β-Si3N4(0001) at surface densities of 6.0 Cl nm⁻² and 6.0 NH nm⁻², etch step (*N)SiCl3 + Cl2(g) → *NCl + SiCl4(g) (Cl2 breaking the last Si-N back bond; once the site has reacted with 2 HCl), simulation box with 1.50 nm² in-plane area by r²SCAN+rVV10 (remark: includes the strain of a crowded layer) -> Si-Cl distance at the transition state (a bond that the reaction forms) 3.61 Å, N-Cl distance at the transition state (a bond that the reaction forms) 2.12 Å, TS bond distance of the Cl–Cl bond cleaved in the reaction 2.25 Å, silicon–nitrogen separation in the transition state for the bond that breaks 2.39 Å